Q: What does PBEsol+DMFT give for NbCo4Al3 intermetallic (I4/mmm, tetragonal) ((001)-plane biaxial strain: +1%)?
A: The long-time d-shell moment in the paramagnet (maximum over sites) is 0.355 μB, the maximum instantaneous local moment of a d shell is 1.702 μB and the mass enhancement m*/m is 1.672.

Task: estimate the PBEsol+DMFT result for the barium molybdenum selenide BaMoSe3 (Pm-3m, cubic).
Answer: long-time d-shell moment in the paramagnet (maximum over sites) 0.802 μB, maximum instantaneous local moment of a d shell 1.994 μB and mass enhancement m*/m 1.552

Q: What does PBEsol+DMFT give for NbTaCaBaO6 (F-43m, cubic) (+2% [001] uniaxial strain)?
A: The long-time d-shell moment in the paramagnet (maximum over sites) is 0.325 μB, the maximum instantaneous local moment of a d shell is 1.573 μB and the mass enhancement m*/m is 1.264.

Q: What does PBEsol+DMFT give for CrRh3 intermetallic (Pm-3m, cubic) (+1.2% [111] uniaxial strain)?
A: The long-time d-shell moment in the paramagnet (maximum over sites) is 2.060 μB and the maximum instantaneous local moment of a d shell is 2.876 μB.

Q: What does PBEsol+DMFT give for FeCo2Ni2 intermetallic (R3m, rhombohedral) ((0001)-plane biaxial strain: +1.5%)?
A: The long-time d-shell moment in the paramagnet (maximum over sites) is 1.680 μB, the maximum instantaneous local moment of a d shell is 2.335 μB and the mass enhancement m*/m is 2.618.

Task: estimate the PBEsol+DMFT result for TiPt2Al4 (R-3m) (-0.75% biaxial strain in the (11-20) plane).
Answer: long-time d-shell moment in the paramagnet (maximum over sites) 0.589 μB, maximum instantaneous local moment of a d shell 1.743 μB and mass enhancement m*/m 1.360

Q: What does PBEsol+DMFT give for C10H8Cl2CuI2N2 (P-1, triclinic) (+1.5% [100] uniaxial strain)?
A: The long-time d-shell moment in the paramagnet (maximum over sites) is 0.705 μB and the maximum instantaneous local moment of a d shell is 0.858 μB.

Q: What does PBEsol+DMFT give for the tin hafnium molybdenum selenide SnHfMoSe6 (P3m1, trigonal)?
A: The long-time d-shell moment in the paramagnet (maximum over sites) is 0.596 μB, the maximum instantaneous local moment of a d shell is 1.988 μB and the mass enhancement m*/m is 1.498.

Task: estimate the PBEsol+DMFT result for the copper manganese hafnium sulfide Cu2MnHfS4 (I-42m, tetragonal).
Answer: long-time d-shell moment in the paramagnet (maximum over sites) 4.760 μB and maximum instantaneous local moment of a d shell 4.787 μB

Task: estimate the PBEsol+DMFT result for L12 Pd3Cr ((001)-plane biaxial strain: +0.8%).
Answer: long-time d-shell moment in the paramagnet (maximum over sites) 4.297 μB and maximum instantaneous local moment of a d shell 4.391 μB

Q: What does PBEsol+DMFT give for the chromium germanide Cr3Ge (Fm-3m, cubic)?
A: The long-time d-shell moment in the paramagnet (maximum over sites) is 0.620 μB, the maximum instantaneous local moment of a d shell is 2.110 μB and the mass enhancement m*/m is 1.608.

Q: What does PBEsol+DMFT give for TaFeCo4 intermetallic (F-43m, cubic)?
A: The long-time d-shell moment in the paramagnet (maximum over sites) is 2.319 μB and the maximum instantaneous local moment of a d shell is 2.617 μB.

Task: estimate the PBEsol+DMFT result for vanadium ditelluride (Pnnm, orthorhombic) (remark: not the ground state).
Answer: long-time d-shell moment in the paramagnet (maximum over sites) 1.207 μB, maximum instantaneous local moment of a d shell 2.223 μB and mass enhancement m*/m 2.691

Q: What does PBEsol+DMFT give for the cobalt gallium carbide Co3GaC (Pm-3m, cubic)?
A: The long-time d-shell moment in the paramagnet (maximum over sites) is 0.239 μB, the maximum instantaneous local moment of a d shell is 1.440 μB and the mass enhancement m*/m is 1.597.

Task: estimate the PBEsol+DMFT result for Pd2NiIn intermetallic (P4/mmm, tetragonal).
Answer: long-time d-shell moment in the paramagnet (maximum over sites) 0.731 μB, maximum instantaneous local moment of a d shell 1.046 μB and mass enhancement m*/m 5.092

Task: estimate the PBEsol+DMFT result for FePt4Mn4 intermetallic (I4/mmm, tetragonal).
Answer: long-time d-shell moment in the paramagnet (maximum over sites) 2.894 μB and maximum instantaneous local moment of a d shell 3.252 μB